MACE-MPA-0 (machine-learned potential) run on NaBHfO4 [I-4] (remark: without LO-TO splitting) finished: highest Γ-point phonon frequency = 875 cm^-1
PET-OMat-S (machine-learned potential) run on ZrCu2P2 [P-3m1], ε_[0001] = +3%, uniaxial (remark: without LO-TO splitting) finished: highest Γ-point phonon frequency = 319 cm^-1
GGA-PBEsol run on NbAlO4 [P2_1/c], keeping the ScNbO4 lattice (remark: without LO-TO splitting) finished: highest Γ-point phonon frequency = 730 cm^-1
GGA-PBEsol run on PdNiGe [P4/nmm], +0.75% biaxial strain in the (110) plane (remark: without LO-TO splitting) finished: highest Γ-point phonon frequency = 299 cm^-1